Q: What does r2SCAN+rVV10 give for trigonal Sn3BrI5 (P3m1, trigonal)?
A: The energy of formation is -0.83 eV per atom.

Q: What does LDA give for trigonal ordered In0.5Ga0.5Se0.75Te0.25 (P3m1, trigonal) (remark: doubtful: it includes the strain energy of another functional's geometry)?
A: The energy of formation is -0.42 eV per atom.

Task: estimate the PBEsol result for Ga5AlN5Sb (Cm).
Answer: energy of formation -0.49 eV per atom

Task: estimate the PBE result for trigonal CuAuO2 (P-3m1, trigonal) (remark: doubtful: it includes the strain energy of another functional's geometry).
Answer: energy of formation 0.00 eV per atom

Q: What does PBE+D3(BJ) give for 1T-RhTe2 (P-3m1, trigonal)?
A: The energy of formation is -0.41 eV per atom.

Task: estimate the LDA result for rhombohedral ordered Zr0.5Ti0.5Ge (R-3m, rhombohedral).
Answer: energy of formation -0.69 eV per atom

Task: estimate the LAK result for orthorhombic BaPt3O6 (Cmmm, orthorhombic) (remark: doubtful: it includes the strain energy of another functional's geometry).
Answer: energy of formation -1.16 eV per atom

Q: What does r²SCAN give for hexagonal In2ScLaO6 (P-6m2, hexagonal)?
A: The energy of formation is -2.49 eV per atom.

Q: What does MACE-MPA-0 (machine-learned potential) give for cubic ordered Sr0.875Ca0.125TiO3 (Pm-3m, cubic)?
A: The energy of formation is -3.29 eV per atom.

Q: What does PBEsol give for an atomically thin sheet of NbMoSe3Te?
A: The energy of formation is -0.66 eV per atom.

Q: What does LAK give for T1-phase NaNbO3 (Cmcm) (remark: doubtful: it includes the strain energy of another functional's geometry)?
A: The energy of formation is -2.70 eV per atom.
When NaNbO3 (Pbcm) is measured, the formation enthalpy is -1315.9 kJ/mol (298 K).

Q: What does LDA give for orthorhombic BaSi6 (Cmcm, orthorhombic)?
A: The energy of formation is -0.16 eV per atom.

Task: estimate the PBE result for orthorhombic Fe4O5 (Cmcm, orthorhombic) (remark: doubtful: it includes the strain energy of another functional's geometry).
Answer: energy of formation -1.13 eV per atom

Task: estimate the SevenNet-l3i5 (machine-learned potential) result for hexagonal AgGa4 (P-6m2, hexagonal).
Answer: energy of formation 0.03 eV per atom

Task: estimate the LAK result for tetragonal ordered PbZr0.5Hf0.5O3 (I4mm, tetragonal).
Answer: energy of formation -2.88 eV per atom

Task: estimate the rev-vdW-DF2 result for CdCuGe2O4 (P4mm).
Answer: energy of formation -0.88 eV per atom